{"formula": "ZnSnO3", "sg": "Amm2", "xc": "DFT-PBEsol", "remark": "doubtful", "hole mass (harmonic mean over directions) [m_e]": 1.423}